First-principles data

Crystal & System & Functional & Remark & Result \\
\hline
5-layer stack of BN in Ab Bc Ca Bc Ab stacking & bottom-up stacking notation, uppercase anions & rev-vdW-DF2 with spin-orbit coupling & not checked against measurements & conduction band minimum relative to the vacuum above (at M) -1.930 eV; share of the conduction band minimum on layer 1 from the bottom 5 %; share of the conduction band minimum on layer 2 from the bottom 18 %; share of the conduction band minimum on layer 3 from the bottom 53 %; share of the conduction band minimum on layer 4 from the bottom 18 %; share of the conduction band minimum on layer 5 from the bottom 5 % \\
van der Waals stack of 5 WS₂ monolayers arranged as AbA CaC AbA CaC AbA & bottom-up stacking notation, uppercase anions & HSE06 on r²SCAN+rVV10 geometries & not checked against measurements & conduction band minimum relative to the vacuum above (at K) -3.851 eV; share of the conduction band minimum on layer 1 from the bottom 0.00 %; share of the conduction band minimum on layer 2 from the bottom 50 %; share of the conduction band minimum on layer 3 from the bottom 0.00 %; share of the conduction band minimum on layer 4 from the bottom 50 %; share of the conduction band minimum on layer 5 from the bottom 0.00 % \\
a 5-layer stack of WSe2 in AbA BcB CaC AcA BaB stacking & sites lettered from the bottom, anions in capitals & rev-vdW-DF2 with spin-orbit coupling & not checked against measurements & conduction band minimum relative to the vacuum above (at 0.56 of the way from Γ to K) -4.087 eV; share of the conduction band minimum on layer 1 from the bottom 30 %; share of the conduction band minimum on layer 2 from the bottom 40 %; share of the conduction band minimum on layer 3 from the bottom 24 %; share of the conduction band minimum on layer 4 from the bottom 6 %; share of the conduction band minimum on layer 5 from the bottom 1 % \\
a 5-layer stack of MoS2 in AbA CaC AbA CaC AbA stacking & sites lettered from the bottom, anions in capitals & HSE06 on r²SCAN+rVV10 geometries & not checked against measurements & conduction band minimum relative to the vacuum above (at K) -4.268 eV; share of the conduction band minimum on layer 1 from the bottom 0.00 %; share of the conduction band minimum on layer 2 from the bottom 50 %; share of the conduction band minimum on layer 3 from the bottom 0.00 %; share of the conduction band minimum on layer 4 from the bottom 50 %; share of the conduction band minimum on layer 5 from the bottom 0.00 % \\
a 5-layer stack of H-MoTe2 in AbA CaC AbA CaC AbA stacking & sites lettered from the bottom, anions in capitals & HSE06 on r²SCAN+rVV10 geometries & not checked against measurements & conduction band minimum relative to the vacuum above (at 0.60 of the way from Γ to K) -3.828 eV; share of the conduction band minimum on layer 1 from the bottom 8 %; share of the conduction band minimum on layer 2 from the bottom 28 %; share of the conduction band minimum on layer 3 from the bottom 28 %; share of the conduction band minimum on layer 4 from the bottom 28 %; share of the conduction band minimum on layer 5 from the bottom 8 % \\